Calculations on double perovskite Ba2ScTaO6 in Fm-3m (ion: H, by: interstitial, directions: 1) with r2SCAN (on a learned potential's structures, which DFT didn't relax again where its forces were small, with any size correction from that potential's own relaxations) yield an interstitial H migration barrier along the lowest-energy path of 0.51 eV.

With r2SCAN (on a learned potential's structures, which DFT didn't relax again where its forces were small, with any size correction from that potential's own relaxations), we obtain for gadolinium pyrosilicate (Gd2Si2O7) in P2_1/c an interstitial H migration barrier along the lowest-energy path of 1.077 eV.